Computed values

AgP2 in P2_1/c | DFT-HSE06 | theoretical bandgap energy 1.25 eV
TiP-type ZrP | DFT-HSE06 | theoretical bandgap energy 0.00 eV